Computed values

With PBEsol, we obtain for Ag5Se4 (I4/m) an electronic density of states near the Fermi level (within about 0.2 eV) of 0.472 states/eV per atom, a VRH shear modulus G of 5.93 GPa, a polycrystalline Young's modulus (Hill) of 17.12 GPa, a single-crystal elastic constant C11 of 56.25 GPa, a single-crystal elastic constant C12 of 46.29 GPa and a single-crystal elastic constant C13 of 47.08 GPa.